Calculated properties

compound & symmetry & case & theory & site-averaged isomer shift δ$_{IS}$ (CaSnO$_3$ or SnO$_2$ reference) [mm/s] \\
\hline
Ba$_2$Pd$_5$Sn$_3$ & Ibam & 119Sn Mössbauer resonance & r2SCAN & 1.90 \\
Gd3Au7Sn3 & P63/m & 119Sn Mössbauer spectrum & r2SCAN & 1.85 \\
Li$_{13}$Sn$_5$ & P$\bar{3}$m1 & 119Sn Mössbauer resonance & r2SCAN & 1.92 \\
Sn$_4$TeSe$_3$ & Pm & 119Sn Mössbauer resonance & r2SCAN+rVV10 & 3.59 \\
ZrMn$_6$GaSn$_5$ & P$\bar{6}$m2 & 119Sn Mössbauer resonance & r2SCAN & 1.90 \\
YTaPt$_2$Sn$_2$ & Pmn2$_1$ & 119Sn Mössbauer resonance & r2SCAN & 1.53 \\
Y$_3$NiSn$_2$ & Pnma & 119Sn Mössbauer resonance & r2SCAN & 1.73 \\
Mg$_6$AgSn$_5$ & Cmmm & 119Sn Mössbauer resonance & r2SCAN & 2.46 \\